DFT results

[HSE06 on r2SCAN geometries] amorphous GaZnO_x (Ga/Zn = 1/5), O atom (bonded to 1 Ga and 2 Zn; 3.40 Å from the defect) at interstitial H (charge -1; as a hydroxyl; nearest metals Zn at 2.2 Å, Zn at 2.3 Å, Zn at 2.3 Å, Zn at 2.4 Å and Zn at 2.5 Å) (remark: such values missed their lab check; a learned potential made the glass; it may ionize in a larger cell; metals trap two of the electrons, and in HSE06 such forms are almost never as stable as charge +1): nuclear quadrupole coupling constant C_Q of ¹⁷O = 4.33 MHz
[HSE06 on r2SCAN geometries] a-InGaZnO (In:Ga:Zn = 2:1:3), O atom (bonded to 2 In and 2 Ga at 2.03 to 2.25 Å), defect-free, melt-quenched sample 4 (remark: such values missed their lab check; a learned potential made the glass): nuclear quadrupole coupling constant C_Q of ¹⁷O = 3.45 MHz
[DFT-r2SCAN] a-InGaZnO (In:Ga:Zn = 2:3:1), O atom (bonded to 1 In and 2 Ga; 3.65 Å from the defect) at an O vacancy holding two H (charge +2; as one H on metal and a hydroxyl; the missing O was bonded to 1 In and 2 Ga; nearest metals Ga at 1.8 Å, In at 2.2 Å, Ga at 2.5 Å, Ga at 3.4 Å and Ga at 3.8 Å) (remark: such values missed their lab check; a learned potential made the glass): nuclear quadrupole coupling constant C_Q of ¹⁷O = 3.99 MHz, asymmetry parameter η of the electric field gradient tensor = 0.52
[HSE06 on r2SCAN geometries] am-In₂O₃, O atom (bonded to 4 In; 2.82 Å from the defect) at interstitial H (charge +1; as a hydroxyl; nearest metals In at 2.4 Å, In at 2.4 Å, In at 2.5 Å, In at 2.7 Å and In at 3.5 Å) (remark: such values missed their lab check; a learned potential made the glass; the structure isn't a minimum in HSE06): nuclear quadrupole coupling constant C_Q of ¹⁷O = -1.61 MHz
[DFT-r2SCAN] amorphous InGaO_x (In/Ga = 1/5), O atom (bonded to 1 In and 2 Ga; 3.78 Å from the defect) at interstitial H (charge -1; as H on metal; nearest metals Ga at 1.5 Å, Ga at 2.6 Å, Ga at 2.7 Å, In at 2.8 Å and Ga at 3.1 Å) (remark: such values missed their lab check; a learned potential made the glass; usually not the lowest form at this charge; includes a lasting rearrangement of the glass): nuclear quadrupole coupling constant C_Q of ¹⁷O = 4.87 MHz, asymmetry parameter η of the electric field gradient tensor = 0.75
[LAK on r2SCAN geometries] a-InGaZnO (In:Ga:Zn = 1:1:4), O atom (neighbours Ga at 1.94 Å (which has 4 O), Ga at 1.97 Å (4 O), Zn at 2.05 Å (4 O), In at 2.28 Å (6 O); 3.81 Å from the defect) at an O vacancy with one H 3.6 Å away (charge -1; as H on metal; the missing O was bonded to 2 In and 2 Zn; the metals nearest to the vacant site are In at 1.8 Å, In at 2.1 Å, Zn at 2.3 Å, Zn at 2.4 Å and In at 3.5 Å) (remark: such values missed their lab check; a learned potential made the glass; it may ionize in a larger cell; metals trap two of the electrons, and in HSE06 such forms are almost never as stable as charge +1): nuclear quadrupole coupling constant C_Q of ¹⁷O = -2.74 MHz, asymmetry parameter η of the electric field gradient tensor = 0.41
[DFT-r2SCAN] InGaZnO₄ in a low-density amorphous state at 5.24 g/cm³, O atom (bonded to 2 In and 1 Ga; 3.42 Å from the defect) at an O vacancy with one H 3.7 Å away (charge -1; as H on metal; the missing O was bonded to 1 In and 2 Zn; the metals nearest to the vacant site are In at 1.7 Å, Zn at 1.8 Å, Zn at 1.9 Å, Zn at 2.5 Å and Zn at 3.2 Å) (remark: such values missed their lab check; a learned potential made the glass; metals trap two of the electrons, and in HSE06 such forms are almost never as stable as charge +1): nuclear quadrupole coupling constant C_Q of ¹⁷O = 5.54 MHz, asymmetry parameter η of the electric field gradient tensor = 0.60
[DFT-r2SCAN] amorphous Ga-Zn oxide (Ga:Zn = 5:1), O atom (bonded to 2 Ga and 1 Zn at 1.82 to 2.07 Å), defect-free, quenched sample 8 (remark: such values missed their lab check; a learned potential made the glass; the sign means little, as η is near 1): nuclear quadrupole coupling constant C_Q of ¹⁷O = 4.39 MHz, asymmetry parameter η of the electric field gradient tensor = 0.93